Calculated properties

| Compound | Symmetry | Functional | Refractive index for 589 nm light polarised parallel to the a-axis | nb(589 nm) | Refractive index at 589 nm for light polarized along c |
|---|---|---|---|---|---|
| Pb2Cs3Br3Cl4 | Immm | r²SCAN shifted to the HSE06 gap + SOC | 2.05 | 2.31 | 2.03 |